4H-SiC, point defect As(C), on the 2b site with 4 Si neighbours at a mean 1.88 Å, with the pure elements as reservoirs; rev-vdW-DF2 with HSE06 band edges (remark: not converged with the cell's size; not checked against measurements); formation energy ΔE_f with the Fermi level at the center of the bandgap 3.34 eV; ground-state defect charge for E_F − E_V = E_g/2 1 e
alpha-GeTe [R3m], Bi on Ge's site, with the pure elements as reservoirs; HSE06 (remark: not checked against measurements); formation energy ΔE_f with the Fermi level at the center of the bandgap 0.27 eV; ground-state defect charge for E_F − E_V = E_g/2 1 e; formation energy (charge +1, Fermi level at VBM) -0.10 eV
cadmoselite (CdSe), point defect W(Cd), with the pure elements as reservoirs; HSE06 (remark: a hybrid suits this metal reservoir poorly; not checked against measurements); formation energy ΔE_f with the Fermi level at the center of the bandgap 2.95 eV; ground-state defect charge for E_F − E_V = E_g/2 2 e; formation energy (charge +2, Fermi level at VBM) 1.36 eV; formation energy (charge +1, Fermi level at VBM) 2.66 eV
zinc-blende GaAs, point defect Zr(Ga), with the pure elements as reservoirs; HSE06 (remark: a hybrid suits this metal reservoir poorly; not checked against measurements); formation energy ΔE_f with the Fermi level at the center of the bandgap 0.65 eV; ground-state defect charge for E_F − E_V = E_g/2 1 e; formation energy (charge +1, Fermi level at VBM) -0.03 eV; formation energy (charge 0, Fermi level at VBM) 1.02 eV
baddeleyite (ZrO2), point defect Cr(Zr), with the pure elements as reservoirs; rev-vdW-DF2 with HSE06 band edges (remark: not checked against measurements); formation energy ΔE_f with the Fermi level at the center of the bandgap 5.65 eV; ground-state defect charge for E_F − E_V = E_g/2 -1 e
2H-MoSe2 [P63/mmc], Ru on Mo's site, with the pure elements as reservoirs; r2SCAN+rVV10 with HSE06 band edges (remark: not checked against measurements); formation energy ΔE_f with the Fermi level at the center of the bandgap 2.33 eV; ground-state defect charge for E_F − E_V = E_g/2 0.00 e
MgO [Fm-3m], interstitial Au, with the pure elements as reservoirs; rev-vdW-DF2 with HSE06 band edges (remark: a lower state may be missing; not checked against measurements); formation energy ΔE_f with the Fermi level at the center of the bandgap 10.72 eV; ground-state defect charge for E_F − E_V = E_g/2 1 e
HfZrO4 [#4], point defect Sb(Zr), an ordered alloy, with the pure elements as reservoirs; HSE06 (remark: a hybrid suits this metal reservoir poorly; not checked against measurements); formation energy ΔE_f with the Fermi level at the center of the bandgap 7.43 eV; ground-state defect charge for E_F − E_V = E_g/2 1 e; formation energy (charge +1, Fermi level at VBM) 4.56 eV; formation energy (charge -1, Fermi level at VBM) 11.07 eV
zircon-type ZrSiO4, point defect Ga(Zr), with the pure elements as reservoirs; rev-vdW-DF2 with HSE06 band edges (remark: not checked against measurements); formation energy ΔE_f with the Fermi level at the center of the bandgap 6.70 eV; ground-state defect charge for E_F − E_V = E_g/2 -1 e
InAl7N8 [Cm], Zr on In's site, an ordered alloy, with the pure elements as reservoirs; rev-vdW-DF2 with HSE06 band edges (remark: not checked against measurements); formation energy ΔE_f with the Fermi level at the center of the bandgap -3.13 eV; ground-state defect charge for E_F − E_V = E_g/2 1 e
GeSi3 [P-4m2], Re on Ge's site, an ordered alloy, with the pure elements as reservoirs; HSE06 (remark: a hybrid suits this metal reservoir poorly; not checked against measurements); formation energy ΔE_f with the Fermi level at the center of the bandgap 2.81 eV; ground-state defect charge for E_F − E_V = E_g/2 -1 e; formation energy (charge 0, Fermi level at VBM) 2.93 eV; formation energy (charge -1, Fermi level at VBM) 3.27 eV
diamond-cubic Ge [Fd-3m], W on Ge's site, with the pure elements as reservoirs; rev-vdW-DF2 with HSE06 band edges (remark: an unsure finite-size correction; not checked against measurements); formation energy ΔE_f with the Fermi level at the center of the bandgap 3.69 eV; ground-state defect charge for E_F − E_V = E_g/2 0.00 e
zinc-blende GaP, point defect Ge(P), with the pure elements as reservoirs; rev-vdW-DF2 with HSE06 band edges (remark: not checked against measurements); formation energy ΔE_f with the Fermi level at the center of the bandgap 1.21 eV; ground-state defect charge for E_F − E_V = E_g/2 -1 e
rutile MgF2, point defect Cu(i), with the pure elements as reservoirs; r2SCAN with HSE06 band edges (remark: a lower state may be missing; not checked against measurements); formation energy ΔE_f with the Fermi level at the center of the bandgap 3.24 eV; ground-state defect charge for E_F − E_V = E_g/2 1 e
zinc-blende GeSi, point defect Co(Ge), with the pure elements as reservoirs; r2SCAN with HSE06 band edges (remark: not checked against measurements); formation energy ΔE_f with the Fermi level at the center of the bandgap 1.74 eV; ground-state defect charge for E_F − E_V = E_g/2 0.00 e
rutile GeO2 [#136], point defect Sb(Ge), with the pure elements as reservoirs; HSE06 (remark: not checked against measurements); formation energy ΔE_f with the Fermi level at the center of the bandgap 0.96 eV; ground-state defect charge for E_F − E_V = E_g/2 1 e; formation energy (charge +1, Fermi level at VBM) -0.94 eV
HfSiO4 [I41/amd], interstitial Al, with the pure elements as reservoirs; HSE06 (remark: a lower state may be missing; not checked against measurements); formation energy ΔE_f with the Fermi level at the center of the bandgap 1.25 eV; ground-state defect charge for E_F − E_V = E_g/2 3 e; formation energy (charge +3, Fermi level at VBM) -9.58 eV; formation energy (charge +1, Fermi level at VBM) 0.07 eV
wurtzite ZnO [P63mc], interstitial Mn, with the pure elements as reservoirs; rev-vdW-DF2 with HSE06 band edges (remark: a lower state may be missing; not checked against measurements); formation energy ΔE_f with the Fermi level at the center of the bandgap 0.95 eV; ground-state defect charge for E_F − E_V = E_g/2 2 e
cubic GaSb, point defect W(i), with the pure elements as reservoirs; rev-vdW-DF2 with HSE06 band edges (remark: an unsure finite-size correction; a lower state may be missing; not checked against measurements); formation energy ΔE_f with the Fermi level at the center of the bandgap 4.47 eV; ground-state defect charge for E_F − E_V = E_g/2 0.00 e
zinc-blende AlAs, point defect Ti(Al), with the pure elements as reservoirs; rev-vdW-DF2 with HSE06 band edges (remark: not checked against measurements); formation energy ΔE_f with the Fermi level at the center of the bandgap 1.00 eV; ground-state defect charge for E_F − E_V = E_g/2 1 e
tetragonal PbTiO3 [P4mm], Sb on Pb's site, with the pure elements as reservoirs; r2SCAN with HSE06 band edges (remark: not checked against measurements); formation energy ΔE_f with the Fermi level at the center of the bandgap 0.29 eV; ground-state defect charge for E_F − E_V = E_g/2 1 e
zinc-blende InSb [F-43m], Mg on In's site, with the pure elements as reservoirs; r2SCAN+rVV10 with HSE06 band edges (remark: an unsure finite-size correction; not checked against measurements); formation energy ΔE_f with the Fermi level at the center of the bandgap 0.07 eV; ground-state defect charge for E_F − E_V = E_g/2 -1 e
alpha-Al2O3, point defect B(Al), with the pure elements as reservoirs; rev-vdW-DF2 with HSE06 band edges (remark: not checked against measurements); formation energy ΔE_f with the Fermi level at the center of the bandgap 3.37 eV; ground-state defect charge for E_F − E_V = E_g/2 0.00 e
diamond (C), point defect O(i), with the pure elements as reservoirs; r2SCAN with HSE06 band edges (remark: a lower state may be missing; not checked against measurements); formation energy ΔE_f with the Fermi level at the center of the bandgap 7.44 eV; ground-state defect charge for E_F − E_V = E_g/2 0.00 e
α-GaN, point defect B(Ga), with the pure elements as reservoirs; HSE06 (remark: not checked against measurements); formation energy ΔE_f with the Fermi level at the center of the bandgap 0.58 eV; ground-state defect charge for E_F − E_V = E_g/2 0.00 e; formation energy (charge 0, Fermi level at VBM) 0.58 eV
orthorhombic Sb2Se3, point defect Y(Sb), on the 4c site with 6 Se neighbours at a mean 2.95 Å, with the pure elements as reservoirs; HSE06 (remark: a hybrid suits this metal reservoir poorly; not checked against measurements); formation energy ΔE_f with the Fermi level at the center of the bandgap -4.46 eV; ground-state defect charge for E_F − E_V = E_g/2 0.00 e; formation energy (charge +2, Fermi level at VBM) -5.10 eV; formation energy (charge 0, Fermi level at VBM) -4.46 eV; formation energy (charge -2, Fermi level at VBM) -1.75 eV
ferroelectric orthorhombic HfO2, point defect K(Hf), with the pure elements as reservoirs; rev-vdW-DF2 with HSE06 band edges (remark: not converged with the cell's size; not checked against measurements); formation energy ΔE_f with the Fermi level at the center of the bandgap 7.51 eV; ground-state defect charge for E_F − E_V = E_g/2 -3 e
wurtzite BeO [#186], point defect C(Be), with the pure elements as reservoirs; rev-vdW-DF2 with HSE06 band edges (remark: not checked against measurements); formation energy ΔE_f with the Fermi level at the center of the bandgap 9.72 eV; ground-state defect charge for E_F − E_V = E_g/2 2 e
ZnInGaO4 [#160], point defect Sb(In), with the pure elements as reservoirs; HSE06 (remark: not checked against measurements); formation energy ΔE_f with the Fermi level at the center of the bandgap -0.61 eV; ground-state defect charge for E_F − E_V = E_g/2 2 e; formation energy (charge +2, Fermi level at VBM) -3.65 eV
alpha-GeSe, point defect N(i), with the pure elements as reservoirs; r2SCAN+rVV10 with HSE06 band edges (remark: a lower state may be missing; not checked against measurements); formation energy ΔE_f with the Fermi level at the center of the bandgap 1.91 eV; ground-state defect charge for E_F − E_V = E_g/2 -1 e
c-BAs, point defect Fe(B), with the pure elements as reservoirs; rev-vdW-DF2 with HSE06 band edges (remark: not checked against measurements); formation energy ΔE_f with the Fermi level at the center of the bandgap 2.50 eV; ground-state defect charge for E_F − E_V = E_g/2 0.00 e
PbZrO3 [#55], point defect Er(Zr), with the pure elements as reservoirs; rev-vdW-DF2 with HSE06 band edges (remark: the guest's 4f shell is frozen; not checked against measurements); formation energy ΔE_f with the Fermi level at the center of the bandgap 0.91 eV; ground-state defect charge for E_F − E_V = E_g/2 -1 e